Simulation summary

BaN6 (space group P21/m) by LAK => calculated band gap 4.24 eV
MgCd$_{2}$Y$_{3}$Au$_{2}$Ag (space group Amm2) by SCAN => density of states within about 0.4 eV of the Fermi level 0.643 states/eV per atom
CeRuAsO (space group P4/nmm), (100)-oriented surface, 4.1 Å film by MS-B86bl => net moment 0.22 μB/atom
Ni$_{2}$Ga$_{2}$Al (space group P-3m1), (11-20)-oriented surface, 4.0 Å film by HSE06 => work function 4.65 eV
hcp Ba (space group P6$_{3}$/mmc), (10-10)-oriented surface, 11.3 Å film by HSE06 => density of states within about 0.2 eV of the Fermi level 1.270 states/eV per atom
AuCuIn$_{2}$Sn$_{4}$ (space group P3m1), In$_{\mathrm{Cu}}^{×}$, 32-atom cell by LDA (remark: doubtful: the cell, or its vacuum, may be too small for this result) => density of states within about 0.4 eV of the Fermi level 0.411 states/eV per atom
Y$_{2}$Pt$_{2}$Bi (space group P4/mbm), Y$_{\mathrm{Pt}}^{×}$, 30-atom cell, from the pure elements by rev-vdW-DF2 (remark: doubtful: it includes the strain energy of another functional's geometry) => defect formation energy 2.67 eV
La$_{2}$Rh$_{3}$Ge (space group P6$_{3}$/mmc), v$_{\mathrm{Rh}}^{×}$, 36-atom cell by r2SCAN+SOC => density of states within about 0.4 eV of the Fermi level 0.642 states/eV per atom
ZrAg$_{4}$ (space group I4/m), (110)-oriented surface, 4.6 Å film by PBEsol => surface energy 1.37 J/m2
Mg$_{5}$ZnO$_{6}$ (space group P4/mmm), Au$_{\mathrm{Zn}}$, 1 in 4 by HSE06 (remark: doubtful: the result may owe much to the strain of another method's geometry) => calculated widest gap near the Fermi level 1.575 eV
SrRuGe$_{3}$ (space group I4mm), (100)-oriented surface, 8.9 Å film by HSE06 => work function 3.70 eV
Rb$_{5}$AgAs$_{2}$ (space group R-3m) by PET-OMat-S (machine-learned potential) => lowest optical phonon at the zone centre (negative if imaginary) 32.42 cm⁻¹